Simulation summary

gaseous MoHCl3, name: trichlorohydridomolybdenum | ωB97M-V without VV10//ωB97X-D3(BJ) | permanent electric dipole moment 0.30 D
gaseous AuMe(NMe3) | PBE0-D3(BJ) | permanent electric dipole moment 5.24 D | E_HOMO -6.21 eV | calculated ε_LUMO − ε_HOMO 5.83 eV | ZPE 417.6 kJ/mol | entropy at 298 K and standard pressure 396 J/(mol K) | ω of the strongest IR band (harmonic) 3006 cm⁻¹
gaseous PtCl2 | PBE0-D3(BJ) (remark: spin-orbit coupling is treated only roughly) | dipole moment (magnitude) 0.00 D | E_HOMO -8.42 eV | calculated HOMO–LUMO separation 3.24 eV | zero-point energy 6.0 kJ/mol | entropy S°(T) at T = 298 K 286 J/(mol K)
two-atom system of uncharged N and Cr in free space, lowest electronic state found, positive if the Cr end is positive | scalar-relativistic r²SCAN | net electric dipole at a pair distance of 0.35 Å -1.28 D | net electric dipole at a pair distance of 0.4 Å -1.57 D | net electric dipole at a pair distance of 0.45 Å -2.10 D | net electric dipole at a pair distance of 0.5 Å -2.70 D | net electric dipole at a pair distance of 0.6 Å -2.94 D | net electric dipole at a pair distance of 0.7 Å -3.03 D
gaseous W(CO)5(thf), thf: tetrahydrofuran | PBE0-D3(BJ) | permanent electric dipole moment 7.73 D | E_HOMO -6.05 eV | calculated ε_LUMO − ε_HOMO 4.10 eV | ZPE 422.2 kJ/mol | entropy at 298 K and standard pressure 577 J/(mol K) | ω of the strongest IR band (harmonic) 2043 cm⁻¹
two-atom system of uncharged P and La in free space, lowest electronic state found, positive if the La end is positive | scalar-relativistic r²SCAN | net electric dipole at a pair distance of 0.6 Å 1.13 D | net electric dipole at a pair distance of 0.7 Å 3.27 D | net electric dipole at a pair distance of 0.8 Å 4.62 D | net electric dipole at a pair distance of 0.9 Å 4.92 D | net electric dipole at a pair distance of 1 Å 3.18 D | net electric dipole at a pair distance of 1.1 Å 2.98 D
gaseous InCl3(CO), name: carbonyltrichloroindium | ωB97M-V without VV10//ωB97X-D3(BJ) | permanent electric dipole moment 2.54 D
gaseous SiF3(OH) | PBE0-D3(BJ) | permanent electric dipole moment 2.12 D | E_HOMO -10.75 eV | calculated ε_LUMO − ε_HOMO 10.05 eV | ZPE 62.2 kJ/mol | entropy at 298 K and standard pressure 316 J/(mol K) | ω of the strongest IR band (harmonic) 1014 cm⁻¹
two-atom system of uncharged Sn and Cs in free space, lowest electronic state found, positive if the Cs end is positive | scalar-relativistic r²SCAN | net electric dipole at a pair distance of 1.4 Å 5.51 D | net electric dipole at a pair distance of 1.5 Å 5.78 D | net electric dipole at a pair distance of 1.6 Å 5.96 D | net electric dipole at a pair distance of 1.8 Å 6.20 D | net electric dipole at a pair distance of 2 Å 6.39 D | net electric dipole at a pair distance of 2.2 Å 6.61 D
two-atom system of uncharged As and Ag in free space, lowest electronic state found, positive if the Ag end is positive | scalar-relativistic r²SCAN | net electric dipole at a pair distance of 1.4 Å 0.54 D | net electric dipole at a pair distance of 1.5 Å 0.97 D | net electric dipole at a pair distance of 1.6 Å 1.34 D | net electric dipole at a pair distance of 1.8 Å 1.90 D | net electric dipole at a pair distance of 2 Å 2.24 D | net electric dipole at a pair distance of 2.2 Å 2.41 D
gaseous Si(NMe2)3(OSiMe3) | PBE0-D3(BJ) | permanent electric dipole moment 0.54 D | E_HOMO -5.89 eV | calculated ε_LUMO − ε_HOMO 5.59 eV | ZPE 959.5 kJ/mol | entropy at 298 K and standard pressure 664 J/(mol K) | ω of the strongest IR band (harmonic) 1071 cm⁻¹
gaseous Rh(EtCp)(CO)2 | PBE0-D3(BJ) | permanent electric dipole moment 3.12 D | E_HOMO -5.93 eV | calculated ε_LUMO − ε_HOMO 4.93 eV | ZPE 414.0 kJ/mol | entropy at 298 K and standard pressure 464 J/(mol K) | ω of the strongest IR band (harmonic) 2139 cm⁻¹
two-atom system of uncharged Re and Pt in free space, lowest electronic state found, positive if the Pt end is positive | scalar-relativistic r²SCAN | net electric dipole at a pair distance of 0.45 Å -1.28 D | net electric dipole at a pair distance of 0.5 Å -1.34 D | net electric dipole at a pair distance of 0.6 Å -2.33 D | net electric dipole at a pair distance of 0.7 Å 0.50 D | net electric dipole at a pair distance of 0.8 Å -1.90 D | net electric dipole at a pair distance of 0.9 Å -1.48 D
an isolated pair of neutral N and Rh atoms, lowest electronic state found, positive if the Rh end is positive | scalar-relativistic r²SCAN | net electric dipole at a pair distance of 0.15 Å -0.84 D | net electric dipole at a pair distance of 0.2 Å -0.44 D | net electric dipole at a pair distance of 0.25 Å -0.26 D | net electric dipole at a pair distance of 0.3 Å -0.21 D | net electric dipole at a pair distance of 0.35 Å -0.35 D | net electric dipole at a pair distance of 0.4 Å 1.94 D
gaseous Ge(nBu)Cl3 | PBE0-D3(BJ) | permanent electric dipole moment 3.34 D | E_HOMO -8.78 eV | calculated ε_LUMO − ε_HOMO 7.47 eV | ZPE 333.6 kJ/mol | entropy at 298 K and standard pressure 457 J/(mol K) | ω of the strongest IR band (harmonic) 431 cm⁻¹
gaseous ZrCl4(NCMe), NCMe: acetonitrile | PBE0-D3(BJ) | permanent electric dipole moment 8.89 D | E_HOMO -8.61 eV | calculated ε_LUMO − ε_HOMO 6.38 eV | ZPE 136.1 kJ/mol | entropy at 298 K and standard pressure 473 J/(mol K) | ω of the strongest IR band (harmonic) 403 cm⁻¹